Computed values

Q: What does r²SCAN give for an O atom (bonded to 3 Ga; 3.00 Å from the defect) at an O vacancy holding one H (charge -1; as H on metal; the missing O was bonded to 3 In; nearest metals In at 1.6 Å, In at 2.1 Å, In at 2.2 Å, Ga at 2.9 Å and Ga at 3.5 Å) in non-crystalline InGaZnO4 formed by cooling at 3 kelvin per picosecond (remark: such values missed their lab check; a learned potential made the glass; metals trap two of the electrons, and in HSE06 such forms are almost never as stable as charge +1)?
A: The quadrupole coupling C_Q of ¹⁷O is 5.17 MHz and the field-gradient asymmetry η is 0.57.